RPBE run on GaN (gallium mononitride) [P63mc, No. 186], ordered alloy with Al on 1 of 4 Ga sites, wurtzite, charge-neutral Ga3AlN4 cell, space group P3m1, Al occupying entire (0001) planes, (10-10)[-12-10] shear with all other stress components relaxed (remark: not checked against measurements; earlier instabilities weren't tested) finished: theoretical shear strength at the first true-stress peak = 18.7 GPa, engineering shear strain γm corresponding to the stress maximum = 28 %, change in ideal shear strength relative to the pure host = 0.8 %
RPBE run on AlN (aluminium nitride) [P63mc, No. 186], ordered alloy with Ga on 1 of 6 Al sites, wurtzite phase, neutral Al5GaN6 cell with P31m symmetry, sheared on the (10-10) plane in the [-12-10] direction, all other stresses relaxed to zero (remark: not checked against measurements; earlier instabilities weren't tested) finished: theoretical shear strength at the first true-stress peak = 18.4 GPa, engineering shear strain γm corresponding to the stress maximum = 24.5 %, change in ideal shear strength relative to the pure host = 2.4 %